[r²SCAN] KMgBi(10-12) surface (P63/mmc): E_vac − E_VBM = 3.10 eV
[r²SCAN] ordered Mg0.75Cd0.25O(100) surface (I4/mmm): E_vac − E_VBM = 4.22 eV
[r²SCAN] Sc2RuTe2(100) surface (I-42d): E_vac − E_VBM = 3.86 eV
[r²SCAN] InF3(11-20) surface (R-3c): E_vac − E_VBM = 9.99 eV
[r²SCAN] ScH2I(100) surface (P21/c): E_vac − E_VBM = 6.32 eV
[r²SCAN] La2WO6(116) surface (I41/acd): E_vac − E_VBM = 6.37 eV
[r²SCAN] LiBe2BO4 (Pnma), (010) surface: E_vac − E_VBM = 6.22 eV
[r2SCAN+U+rVV10] CuReO4(111) surface (Fd-3m): E_vac − E_VBM = 6.41 eV
[r²SCAN] KNa2VO4 (I-42m), (101) surface: E_vac − E_VBM = 4.88 eV
[r2SCAN+rVV10] PbF2(111) surface (Fm-3m): E_vac − E_VBM = 6.68 eV
[r2SCAN+rVV10] Tl3TaSe4(110) surface (I-43m): E_vac − E_VBM = 5.41 eV
[r²SCAN] LiGaO2 (Fd-3m), (100) surface: E_vac − E_VBM = 6.00 eV
[r2SCAN+U] Cu2SiO4(110) surface (I41/amd): E_vac − E_VBM = 7.10 eV
[r²SCAN] Sr3IrO6(01-12) surface (R-3c): E_vac − E_VBM = 3.32 eV
[r²SCAN] pseudobrookite-type MgTi2O5(023) surface: E_vac − E_VBM = 7.13 eV
[r2SCAN+rVV10] Mg2CdS3(110) surface (Cmc21): E_vac − E_VBM = 6.74 eV
[r2SCAN+rVV10] Cs2HgCl4(001) surface (Pnma): E_vac − E_VBM = 6.18 eV
[r²SCAN] OsIrSiP7(101) surface (P21): E_vac − E_VBM = 5.39 eV
[r²SCAN] Ni3Zr8IrN8Se8(01-12) surface (R-3m): E_vac − E_VBM = 5.33 eV
[r2SCAN+rVV10] AgMg3Pd(PO4)3(110) surface (C2/c): E_vac − E_VBM = 5.09 eV
[r²SCAN] AcSCl(110) surface (F-43m): E_vac − E_VBM = 5.31 eV
[r2SCAN+rVV10] HfWSe4Cl2(001) surface (C2): E_vac − E_VBM = 5.42 eV
[r2SCAN+U] Mg3NiO4 (Cmmm), (021) surface: E_vac − E_VBM = 4.94 eV
[r²SCAN] CaBi2O4 (C2/c), (10-1) surface: E_vac − E_VBM = 5.18 eV